| Compound | System | Method | Result |
|---|---|---|---|
| second intermediate in the aqueous cleavage of the Si-C bond of SiF3-CH2Si(OH)3 (a cluster model of SiC or SiCO) by F⁻ | 3 further explicit waters, etchant at 1 mol/L, associative path; at this point: adduct | ωB97M-V/SMD//B3LYP-D4 | Si-C Wiberg bond order (bond to the leaving group) 0.67; intrinsic atomic orbital charge on the central Si 1.89 e; intrinsic atomic orbital charge on the leaving C -1.18 e; Si-O Wiberg bond order (new bond) 0.35 |
| second transition state in the aqueous cleavage of the Si-C bond of Si(OH)2-CH2 in the ring Si(OH)2CH2(SiH2CH2)2 (a cluster model of SiC or SiCO) by HF2⁻ | 3 further explicit waters, etchant at 1 mol/L, associative path; at this point: Si-C breaks and 3 H transfers | ωB97M-V/SMD//B3LYP-D4 | Si-C Wiberg bond order (bond to the leaving group) 0.14; intrinsic atomic orbital charge on the central Si 1.84 e; intrinsic atomic orbital charge on the leaving C -1.23 e |